crystal; symmetry; case; theory; remark; isotropic ⁷³Ge hyperfine constant [MHz]; ⁷³Ge anisotropic hf coupling A_aniso (A∥ = A_iso + 2A_aniso) [MHz]
diamond-cubic Ge; No. 227; substitutional Mg atom (MgGe), at the measured lattice, charge -1, spin 1/2, about Cs symmetry, nucleus: Ge with 3 Ge at 2.42 to 2.44 Å and 1 Mg at 2.51 Å, 4.17 Å from the atom with the most spin, mean of 2 alike; PBEsol on HSE06 geometries; "not fully relaxed; probably depends on the cell's size; sensitive to the k-mesh; the isotropic part lacks core polarization"; -3.76; -1.53
rutile GeO2; -; Si–vacancy defect pair (SiGe–VGe), charge -3, spin 1/2, about C1 symmetry, nucleus: Ge with 6 O at 1.74 to 1.95 Å, 1.93 Å from the atom with the most spin; r2SCAN on HSE06 geometries; the isotropic part lacks core polarization; 9.75; 0.30